Simulation summary

Calculations on ordered Hg₀.₂Zn₀.₈Te (space group I4̄m2) ([100]–[001] shear strain: +3.6%) with PET-OMat-S (machine-learned potential) (remark: without LO-TO splitting) yield an ω_max(Γ) of 185 1/cm.
With DFT-HSE06, we obtain for CaPbO₃ (calcium lead oxide) (space group C2/m) a theoretical minimum direct band gap of 2.468 eV.
Calculations on CdAg₂SiTe₄ (space group I4̄2m) with DFT-r2SCAN yield a CBM effective mass of 0.09 m_0.
With DFT-r2SCAN, we obtain for ordered AlP₀.₅Sb₀.₅ (space group R3̄m) (remark: doubtful: it includes the strain energy of another functional's geometry) a formation energy per atom of -0.14 eV per atom.